AuGaHfO3 in P2_1/c was studied in r2SCAN meta-GGA, where its volume per atom equals 13.4 Å^3/atom.